Relaxed structures from a DFT study of interstitial C near the interface of nitrided SiO2 on 4H-SiC(11-20)

They can include metastable forms and reference structures, such as a clean host or a free molecule. Learned potentials proposed many of the starting structures, and made any amorphous part.

A periodic cell (C69H4N12O60Si107, charge -2), relaxed in r2SCAN:
252
Lattice="10.6618 0 0 0 10.0772 0 0.2082 1.0451 27.3764" pbc="T T T"
Si 4.461 5.399 0.506
Si 2.603 0.135 0.649
C 2.689 2.086 0.581
Si 0.94 2.914 0.638
Si 8.001 0.485 0.74
Si 9.91 5.435 0.693
Si 6.251 2.913 0.77
N 6.158 4.657 0.816
Si 0.854 7.885 0.753
Si 6.264 7.958 0.778
C 6.318 9.813 0.751
N 7.862 2.23 0.915
N 0.829 4.68 0.862
N 9.934 7.174 0.949
C 4.623 7.256 0.945
N 0.941 9.643 0.892
C 3.536 4.706 2.136
C 8.879 4.732 2.132
Si 7.079 5.351 2.133
Si 0.044 0.295 2.196
Si 5.333 0.34 2.221
C 0.018 2.188 2.156
Si 3.547 2.815 2.178
Si 8.891 2.85 2.185
Si 1.797 5.342 2.175
C 1.817 7.227 2.231
C 7.193 7.239 2.227
Si 8.944 7.857 2.223
C 3.562 9.772 2.238
C 8.933 9.767 2.189
C 5.321 2.223 2.258
Si 3.59 7.882 2.276
Si 8.033 0.314 3.745
Si 0.892 2.828 3.726
C 6.238 4.73 3.74
Si 4.443 5.345 3.684
Si 9.78 5.352 3.72
Si 2.681 0.315 3.751
C 2.662 2.207 3.751
C 8.03 2.217 3.768
Si 6.234 2.842 3.758
C 0.894 4.717 3.75
C 4.483 7.24 3.812
C 9.804 7.25 3.792
Si 0.926 7.858 3.758
Si 6.258 7.86 3.751
C 0.907 9.755 3.78
C 6.253 9.757 3.759
Si 5.361 0.304 5.285
Si 10.689 0.303 5.297
C 5.35 2.201 5.305
C 10.68 2.198 5.295
Si 3.569 2.827 5.274
Si 8.906 2.825 5.292
C 3.574 4.711 5.276
C 8.9 4.714 5.284
Si 1.796 5.337 5.273
Si 7.121 5.348 5.269
C 1.813 7.234 5.309
C 7.142 7.24 5.306
Si 3.591 7.86 5.309
Si 8.915 7.862 5.302
C 3.582 9.754 5.307
C 8.912 9.751 5.304
Si 2.695 0.3 6.832
Si 8.025 0.3 6.829
C 2.688 2.195 6.84
C 8.018 2.195 6.848
Si 0.912 2.817 6.821
Si 6.24 2.82 6.825
C 0.912 4.705 6.834
C 6.243 4.708 6.83
Si 4.464 5.337 6.809
Si 9.798 5.338 6.815
C 9.808 7.232 6.846
Si 0.923 7.854 6.828
Si 6.251 7.856 6.826
C 6.249 9.746 6.837
C 4.476 7.232 6.858
C 0.919 9.744 6.853
C 5.355 2.19 8.373
C 10.688 2.186 8.378
Si 3.578 2.813 8.369
Si 8.911 2.81 8.374
C 3.581 4.702 8.369
C 8.913 4.699 8.372
Si 1.804 5.33 8.359
Si 7.137 5.334 8.357
C 1.815 7.225 8.373
C 7.147 7.227 8.369
Si 8.923 7.849 8.367
Si 3.591 7.851 8.377
C 3.585 9.742 8.387
C 8.919 9.739 8.381
Si 5.363 10.373 8.361
Si 10.695 10.369 8.382
C 2.69 2.183 9.932
C 8.021 2.182 9.929
Si 0.91 2.8 9.911
Si 6.243 2.809 9.898
C 0.917 4.689 9.91
C 6.252 4.698 9.908
Si 4.476 5.327 9.898
Si 9.802 5.321 9.904
C 4.49 7.224 9.923
C 9.819 7.216 9.909
Si 0.935 7.84 9.901
Si 6.267 7.846 9.896
C 0.927 9.73 9.941
C 6.258 9.735 9.899
Si 2.703 10.363 9.923
Si 8.035 10.364 9.911
C 5.364 2.188 11.44
C 3.602 4.697 11.448
Si 1.815 5.308 11.434
Si 7.134 5.326 11.441
C 1.832 7.215 11.431
C 7.162 7.222 11.433
Si 8.949 7.839 11.439
Si 5.381 10.363 11.423
C 10.687 2.17 11.459
Si 3.574 2.805 11.466
Si 8.902 2.786 11.473
C 8.907 4.681 11.462
Si 3.614 7.84 11.458
C 3.594 9.737 11.476
C 8.924 9.732 11.46
Si 10.702 10.349 11.485
Si 0.876 2.756 13.023
Si 6.235 2.805 12.991
C 0.919 4.661 12.99
C 6.253 4.695 13.026
Si 4.468 5.323 13.005
Si 9.831 5.317 12.971
C 4.541 7.206 13.024
C 9.875 7.205 12.977
Si 0.984 7.823 12.985
Si 6.307 7.83 12.987
C 6.279 9.726 12.964
Si 8.057 10.33 13.024
Si 2.695 10.37 13.022
C 2.652 2.179 13.059
C 8.004 2.159 13.058
C 0.94 9.711 13.089
N 10.562 2.033 14.342
N 5.213 2.173 14.275
N 3.484 4.655 14.331
N 2.003 7.138 14.256
N 7.309 7.166 14.296
Si 1.874 5.4 14.421
N 9 9.607 14.367
Si 5.34 10.486 14.383
Si 3.631 2.902 14.487
Si 7.23 5.404 14.474
Si 3.584 7.847 14.488
Si 8.926 7.841 14.458
C 3.643 9.714 14.503
Si 8.978 2.793 14.55
C 8.99 4.696 14.564
Si 10.592 10.355 14.568
H 3.134 10.066 15.411
O 6.364 10.142 15.576
O 0.921 5.175 15.745
H 8.401 2.302 15.821
O 6.447 4.922 15.806
O 9.63 7.122 15.771
Si 9.979 5.512 15.941
O 4.199 7.313 15.896
O 3.138 2.531 16.016
O 0.462 9.901 16.068
O 4.169 4.648 17.179
Si 5.752 5.023 17.244
Si 6.445 9.985 17.152
O 9.588 5.038 17.44
Si 4.664 7.58 17.418
Si 3.374 3.268 17.46
O 7.802 9.242 17.548
O 5.172 9.102 17.595
Si 0.562 9.938 17.704
O 6.518 1.373 17.779
O 5.86 6.544 17.764
O 0.392 1.399 18.142
O 1.971 3.475 18.199
O 6.452 3.97 18.24
O 2 9.421 18.23
O 3.45 7.319 18.443
O 4.307 2.426 18.492
O 10.12 9.062 18.517
Si 5.913 2.52 18.716
Si 9.956 4.977 19.02
Si 8.567 9.19 18.971
Si 0.981 2.553 19.099
O 0.52 5.996 19.334
Si 2.799 8.512 19.324
O 10.38 3.485 19.478
O 7.943 7.937 19.772
O 8.702 5.438 19.938
O 8.312 10.512 19.87
O 4.016 9.32 19.997
O 6.406 2.292 20.216
O 1.778 1.936 20.354
O 1.839 7.917 20.478
Si 0.74 6.773 20.753
Si 8.513 6.819 20.79
Si 7.3 1.14 20.936
O 9.975 7.399 21.206
O 6.223 10.106 21.428
Si 4.646 9.666 21.459
Si 2.348 1.618 21.846
O 3.782 0.879 21.886
O 1.131 5.722 21.913
O 8.242 1.863 22.028
O 7.58 6.573 22.063
O 4.488 8.35 22.347
O 2.627 2.995 22.645
O 9.893 4.005 22.617
O 1.236 10.819 22.617
O 7.205 4.09 22.824
Si 8.532 3.157 22.981
Si 0.321 5.104 23.189
Si 6.935 5.638 23.252
O 5.391 6.095 23.413
Si 4.824 7.61 23.773
O 10.205 6.248 23.985
Si 2.345 3.266 24.226
O 1.406 4.571 24.244
O 6.12 8.413 24.322
Si 1.16 10.664 24.261
O 8.789 2.613 24.479
O 10.261 10.436 24.62
O 7.724 5.771 24.663
O 3.567 7.68 24.724
O 2.252 9.635 24.722
O 8.745 8.113 24.846
O 1.486 2.067 24.858
O 7.617 10.421 24.874
O 3.692 3.418 25.077
Si 9.08 6.564 25.088
Si 8.981 1.161 25.181
Si 7.363 8.863 25.211
Si 3.054 8.767 25.998
Si 4.065 3.784 26.614
O 9.514 6.154 26.584
O 1.599 8.363 26.729
O 9.105 1.295 26.777
H 0.378 3.646 26.797
O 4.08 5.366 26.758
O 7.16 8.524 26.76
O 3.405 10.351 26.811
O 5.638 3.34 26.858
N 4.214 7.89 27.035
H 5.973 1.067 27.227

A periodic cell (C69H4N12O60Si107, charge -2), relaxed in r2SCAN:
252
Lattice="10.6618 0 0 0 10.0772 0 0.2082 1.0451 27.3764" pbc="T T T"
C 2.714 2.141 0.528
N 4.588 7.081 0.517
Si 2.615 0.21 0.571
Si 0.951 2.895 0.632
Si 8.006 0.396 0.735
Si 4.589 5.321 0.745
Si 9.958 5.392 0.675
Si 6.22 7.791 0.69
C 6.306 9.677 0.691
Si 6.265 2.862 0.794
N 0.88 4.65 0.832
N 10.028 7.14 0.85
Si 0.931 7.849 0.75
N 0.992 9.617 0.819
N 7.856 2.15 0.904
N 6.213 4.615 0.885
Si 3.644 7.787 1.905
C 0.051 2.129 2.127
C 8.947 4.659 2.107
C 7.306 7.158 2.093
Si 9.012 7.79 2.147
C 3.592 9.691 2.065
C 8.973 9.7 2.147
Si 0.078 0.24 2.163
Si 5.37 0.241 2.189
C 5.345 2.136 2.239
Si 3.582 2.758 2.193
Si 8.918 2.775 2.174
C 3.579 4.632 2.195
Si 1.845 5.275 2.187
Si 7.169 5.301 2.193
C 1.883 7.165 2.173
C 4.774 7.061 2.996
Si 2.718 0.204 3.694
Si 8.058 0.227 3.728
C 2.697 2.105 3.717
C 8.069 2.132 3.747
Si 0.933 2.758 3.716
C 0.942 4.652 3.739
Si 9.832 5.283 3.715
C 9.87 7.184 3.731
Si 0.994 7.792 3.742
Si 6.3 7.759 3.71
C 0.941 9.683 3.732
C 6.273 9.673 3.721
Si 6.274 2.764 3.76
C 6.327 4.63 3.753
Si 4.569 5.344 3.759
C 4.711 7.052 4.492
Si 0.065 0.239 5.276
Si 5.38 0.21 5.259
C 0.058 2.134 5.276
C 5.373 2.119 5.287
Si 3.59 2.747 5.272
Si 8.942 2.76 5.278
C 3.583 4.605 5.285
C 8.95 4.645 5.273
Si 1.84 5.27 5.282
Si 7.167 5.299 5.272
C 1.803 7.174 5.327
C 7.274 7.173 5.282
Si 8.997 7.792 5.282
C 3.578 9.71 5.293
C 8.956 9.686 5.277
Si 3.56 7.834 5.502
C 2.704 2.135 6.842
C 8.041 2.136 6.827
Si 0.938 2.765 6.817
Si 6.258 2.768 6.806
C 0.936 4.648 6.835
C 6.264 4.659 6.821
Si 4.479 5.3 6.795
Si 9.828 5.282 6.811
Si 0.931 7.796 6.847
Si 6.261 7.781 6.77
C 0.934 9.688 6.844
C 6.267 9.677 6.811
Si 2.703 10.334 6.83
Si 8.043 10.312 6.804
C 9.84 7.174 6.855
C 4.481 7.182 7.007
Si 7.148 5.29 8.346
Si 5.377 10.316 8.339
C 5.372 2.138 8.358
C 10.702 2.136 8.368
Si 3.595 2.768 8.365
Si 8.925 2.761 8.359
C 3.6 4.649 8.375
C 8.926 4.648 8.363
Si 1.828 5.28 8.361
C 1.829 7.177 8.394
C 7.157 7.179 8.357
Si 8.927 7.795 8.356
C 3.594 9.699 8.392
C 8.93 9.688 8.367
Si 10.705 10.319 8.37
Si 3.602 7.807 8.458
C 2.699 2.142 9.93
C 8.031 2.138 9.916
Si 0.92 2.759 9.902
Si 6.253 2.767 9.883
C 0.926 4.646 9.909
C 6.262 4.655 9.904
Si 4.486 5.285 9.9
Si 9.811 5.278 9.893
C 9.824 7.173 9.907
Si 0.938 7.796 9.904
Si 6.276 7.8 9.885
C 0.933 9.688 9.938
C 6.266 9.69 9.889
Si 2.71 10.326 9.918
Si 8.042 10.32 9.894
C 4.502 7.18 9.983
C 5.37 2.151 11.43
Si 1.822 5.271 11.431
Si 7.139 5.29 11.431
C 1.836 7.179 11.441
C 7.168 7.186 11.433
Si 8.952 7.801 11.429
Si 5.386 10.325 11.41
C 10.691 2.133 11.452
Si 8.907 2.749 11.457
Si 3.58 2.77 11.458
C 8.912 4.643 11.454
C 3.607 4.66 11.453
Si 3.619 7.803 11.486
C 3.598 9.702 11.479
C 8.928 9.694 11.452
Si 10.705 10.312 11.475
C 8.006 2.128 13.048
Si 0.877 2.726 13.012
Si 6.238 2.774 12.977
C 0.92 4.629 12.988
C 6.254 4.664 13.024
Si 4.469 5.293 13.004
Si 9.833 5.286 12.956
C 9.877 7.173 12.973
Si 0.984 7.791 12.985
Si 6.308 7.8 12.981
C 6.281 9.695 12.961
Si 2.694 10.341 13.015
Si 8.058 10.3 13.009
C 2.652 2.147 13.055
C 4.543 7.175 13.055
C 0.939 9.68 13.091
N 10.562 2.01 14.337
N 5.214 2.147 14.267
N 3.481 4.629 14.332
N 2 7.111 14.266
N 7.312 7.143 14.293
Si 1.87 5.373 14.415
Si 8.926 7.819 14.442
N 8.997 9.583 14.361
Si 5.335 10.461 14.37
Si 8.976 2.767 14.535
Si 3.631 2.876 14.47
Si 7.232 5.383 14.459
Si 3.577 7.826 14.499
C 3.639 9.692 14.501
C 8.986 4.67 14.551
Si 10.586 10.334 14.56
H 3.133 10.054 15.406
O 6.337 10.125 15.589
O 0.907 5.154 15.741
H 8.4 2.28 15.81
O 6.458 4.931 15.813
O 9.629 7.111 15.763
Si 9.967 5.499 15.914
O 4.168 7.332 15.937
O 3.146 2.524 16.011
O 0.435 9.907 16.085
O 4.158 4.692 17.147
Si 5.743 5.055 17.231
Si 6.406 10.023 17.164
Si 3.342 3.326 17.418
O 9.535 5.048 17.414
Si 4.649 7.602 17.446
O 5.161 9.12 17.65
O 7.794 9.351 17.581
Si 0.54 9.981 17.709
O 6.425 1.416 17.785
O 5.85 6.567 17.778
O 0.401 1.452 18.134
O 1.911 3.588 18.095
O 1.967 9.439 18.25
O 6.414 4.006 18.255
O 4.23 2.507 18.513
O 3.447 7.344 18.495
O 10.096 9.152 18.575
Si 5.838 2.571 18.719
Si 0.961 2.665 19.024
Si 9.887 5.03 18.988
Si 8.54 9.289 19.005
O 0.443 6.063 19.299
Si 2.754 8.531 19.343
O 10.342 3.549 19.457
O 7.9 8.027 19.781
O 8.634 5.499 19.912
O 8.28 10.598 19.935
O 3.939 9.363 20.05
O 6.32 2.341 20.227
O 1.841 2.147 20.27
O 1.79 7.932 20.497
Si 0.671 6.8 20.731
Si 8.445 6.877 20.768
Si 7.226 1.215 20.963
O 9.914 7.423 21.215
O 6.163 10.155 21.439
Si 4.578 9.785 21.472
Si 2.368 1.834 21.756
O 3.766 1.041 21.862
O 1.052 5.712 21.868
O 7.474 6.648 22.021
O 8.084 1.971 22.107
O 1.185 0.978 22.459
O 4.345 8.555 22.481
O 2.667 3.178 22.607
O 9.735 4.091 22.62
O 7.045 4.235 22.895
Si 8.361 3.286 23.029
Si 0.216 5.148 23.149
Si 6.861 5.804 23.285
O 5.32 6.299 23.524
Si 4.951 7.876 23.824
O 10.186 6.349 23.933
O 6.393 8.532 24.062
Si 1.034 10.855 24.066
Si 2.357 3.402 24.189
O 1.261 4.574 24.223
O 10.144 10.756 24.416
O 1.92 9.601 24.5
O 8.6 2.815 24.559
O 7.712 5.986 24.65
O 1.655 2.083 24.792
O 8.92 8.271 24.912
O 7.581 10.541 24.923
O 3.654 3.725 25.063
Si 9.12 6.678 25.092
O 3.973 8.218 25.057
Si 8.899 1.352 25.187
Si 7.477 8.953 25.166
Si 2.864 9.182 25.762
O 9.561 6.149 26.544
Si 4.061 3.989 26.619
O 7.09 8.438 26.619
O 3.375 10.528 26.567
O 9.151 1.313 26.764
O 5.61 3.463 26.827
H 0.398 3.622 26.781
O 4.127 5.607 26.807
O 1.883 8.382 26.759
H 5.97 11.075 27.182

A periodic cell (C69H4N12O60Si107, charge -2), relaxed in r2SCAN:
252
Lattice="10.6618 0 0 0 10.0772 0 0.2082 1.0451 27.3764" pbc="T T T"
Si 2.62 0.15 0.594
C 2.717 2.116 0.553
Si 0.936 2.869 0.626
Si 0.889 7.845 0.614
Si 7.991 0.387 0.728
Si 9.948 5.366 0.669
Si 6.183 7.798 0.704
C 6.285 9.674 0.691
Si 6.256 2.839 0.789
N 0.868 4.623 0.82
Si 4.579 5.277 0.781
N 9.972 7.128 0.826
N 0.974 9.616 0.782
N 7.843 2.136 0.895
N 6.205 4.59 0.886
N 4.62 7.024 0.871
C 1.862 7.149 1.964
Si 0.056 0.242 2.131
C 0.027 2.115 2.103
C 8.927 4.653 2.101
C 7.215 7.154 2.109
Si 8.963 7.781 2.138
C 3.606 9.637 2.114
C 8.949 9.686 2.132
Si 5.361 0.243 2.204
C 5.338 2.13 2.243
Si 3.571 2.738 2.213
Si 8.909 2.768 2.165
C 3.573 4.636 2.215
Si 1.803 5.281 2.201
Si 7.162 5.269 2.192
Si 3.634 7.723 2.211
Si 0.922 7.814 3.49
Si 2.705 0.177 3.706
Si 8.071 0.232 3.727
C 2.683 2.09 3.721
C 8.067 2.136 3.741
Si 0.905 2.736 3.712
C 0.913 4.602 3.734
Si 9.834 5.265 3.714
C 4.62 7.16 3.728
C 9.813 7.173 3.696
Si 6.344 7.777 3.712
C 0.906 9.694 3.687
C 6.294 9.675 3.72
Si 6.271 2.752 3.764
C 6.292 4.64 3.75
Si 4.491 5.281 3.764
C 2.077 7.026 4.501
Si 0.054 0.208 5.27
Si 5.382 0.203 5.267
C 0.047 2.102 5.27
C 5.383 2.102 5.287
Si 3.6 2.734 5.271
Si 8.947 2.751 5.282
C 3.641 4.598 5.287
C 8.94 4.641 5.268
Si 1.893 5.32 5.271
Si 7.17 5.269 5.284
C 7.212 7.162 5.271
Si 3.617 7.74 5.274
Si 8.981 7.782 5.274
C 3.599 9.652 5.257
C 8.943 9.669 5.272
C 2.055 7.032 6.005
C 2.708 2.106 6.819
C 8.053 2.124 6.829
Si 0.929 2.74 6.814
Si 6.271 2.747 6.815
C 0.921 4.598 6.82
C 6.283 4.631 6.829
Si 4.498 5.284 6.812
Si 9.844 5.263 6.814
C 4.607 7.159 6.849
Si 6.327 7.78 6.821
C 6.287 9.673 6.815
Si 2.711 10.277 6.803
Si 8.058 10.305 6.814
C 9.815 7.165 6.853
C 0.916 9.697 6.856
Si 0.911 7.82 7.031
Si 3.592 2.754 8.347
Si 1.815 5.288 8.332
Si 3.608 7.771 8.335
Si 5.378 10.302 8.337
C 5.374 2.124 8.356
C 10.703 2.123 8.381
Si 8.935 2.754 8.367
C 3.597 4.645 8.359
C 8.935 4.638 8.369
Si 7.164 5.272 8.355
C 7.186 7.163 8.383
Si 8.939 7.785 8.378
C 3.603 9.669 8.36
C 8.935 9.677 8.376
Si 10.704 10.322 8.387
C 1.827 7.17 8.532
C 2.704 2.125 9.915
C 8.033 2.127 9.918
Si 0.924 2.752 9.904
Si 6.255 2.755 9.883
C 0.935 4.633 9.91
C 6.263 4.642 9.903
Si 4.485 5.277 9.885
Si 9.825 5.266 9.9
C 4.504 7.17 9.921
C 9.836 7.163 9.928
Si 6.275 7.787 9.888
C 6.268 9.678 9.888
Si 2.715 10.302 9.9
Si 8.044 10.309 9.899
Si 0.95 7.79 9.987
C 0.935 9.682 9.955
C 5.372 2.139 11.428
Si 3.582 2.758 11.445
C 3.61 4.65 11.443
Si 1.823 5.261 11.433
Si 7.141 5.279 11.432
C 7.167 7.175 11.435
Si 8.953 7.791 11.438
Si 5.387 10.314 11.407
C 10.693 2.125 11.458
Si 8.91 2.741 11.46
C 8.914 4.634 11.457
C 1.844 7.167 11.499
Si 3.622 7.789 11.453
C 3.601 9.688 11.466
C 8.929 9.684 11.457
Si 10.707 10.308 11.485
C 2.653 2.136 13.044
C 8.006 2.119 13.049
Si 0.878 2.718 13.015
Si 6.239 2.764 12.974
C 0.922 4.62 12.995
C 6.254 4.653 13.023
Si 4.47 5.283 12.994
Si 9.835 5.277 12.959
C 4.543 7.164 13.035
C 9.879 7.164 12.986
Si 0.989 7.781 13.021
Si 6.307 7.789 12.98
C 6.281 9.685 12.96
Si 2.696 10.328 13.005
Si 8.058 10.291 13.011
C 0.94 9.672 13.104
N 10.562 2.003 14.342
N 5.215 2.138 14.264
N 3.483 4.62 14.326
N 2.002 7.104 14.306
N 7.308 7.135 14.295
Si 1.871 5.363 14.424
Si 8.922 7.811 14.448
N 8.994 9.575 14.367
Si 5.335 10.452 14.365
Si 8.975 2.759 14.536
Si 3.632 2.867 14.457
Si 7.229 5.375 14.459
Si 3.584 7.814 14.491
C 3.641 9.681 14.492
C 8.983 4.661 14.552
Si 10.583 10.329 14.565
H 3.13 10.041 15.394
O 6.331 10.119 15.59
O 0.901 5.138 15.746
H 8.399 2.271 15.811
O 6.459 4.928 15.818
O 9.622 7.102 15.771
Si 9.961 5.489 15.912
O 4.198 7.327 15.925
O 3.14 2.516 15.998
O 0.42 9.906 16.097
O 4.151 4.689 17.139
Si 5.736 5.051 17.231
Si 6.398 10.019 17.163
Si 3.332 3.323 17.4
O 9.52 5.037 17.412
Si 4.647 7.598 17.442
O 7.785 9.343 17.581
O 5.155 9.117 17.657
Si 0.522 9.982 17.718
O 6.418 1.41 17.79
O 5.84 6.56 17.792
O 0.384 1.451 18.15
O 1.896 3.591 18.066
O 6.4 4 18.259
O 1.952 9.445 18.257
O 4.214 2.502 18.5
O 3.431 7.347 18.481
O 10.08 9.154 18.592
Si 5.82 2.565 18.715
Si 0.955 2.678 19.011
Si 9.872 5.03 18.983
Si 8.52 9.281 19.01
O 0.421 6.073 19.291
Si 2.742 8.529 19.336
O 10.339 3.557 19.461
O 7.873 8.019 19.784
O 8.619 5.492 19.912
O 8.244 10.584 19.943
O 3.926 9.355 20.056
O 6.288 2.334 20.229
O 1.861 2.191 20.253
O 1.775 7.932 20.493
Si 0.648 6.809 20.722
Si 8.424 6.868 20.766
Si 7.193 1.209 20.966
O 9.889 7.427 21.213
Si 4.541 9.782 21.484
O 6.125 10.163 21.465
Si 2.345 1.871 21.747
O 3.709 1.025 21.878
O 1.024 5.723 21.864
O 7.458 6.624 22.023
O 8.066 1.963 22.102
O 1.105 1.073 22.426
O 4.309 8.547 22.493
O 2.671 3.199 22.616
O 9.712 4.1 22.628
O 7.028 4.212 22.918
Si 8.352 3.271 23.03
Si 0.188 5.169 23.146
Si 6.841 5.786 23.287
O 5.299 6.285 23.528
Si 4.933 7.863 23.821
O 10.148 6.369 23.93
O 6.384 8.517 24.026
Si 1.022 10.893 24.026
Si 2.331 3.43 24.191
O 1.247 4.612 24.217
O 2.035 9.696 24.35
O 10.157 10.686 24.444
O 8.62 2.769 24.547
O 7.683 5.973 24.658
O 1.598 2.121 24.787
O 7.567 10.515 24.939
O 8.873 8.25 25.013
O 3.619 3.738 25.083
Si 9.092 6.654 25.11
O 3.983 8.209 25.087
Si 8.903 1.309 25.185
Si 7.421 8.931 25.176
Si 2.83 9.204 25.68
O 9.541 6.094 26.546
O 1.704 8.437 26.536
Si 4.04 3.981 26.636
O 6.893 8.41 26.591
O 3.376 10.471 26.584
O 9.139 1.288 26.764
O 5.594 3.459 26.823
H 0.42 3.587 26.757
O 4.112 5.61 26.832
H 5.943 11.071 27.186
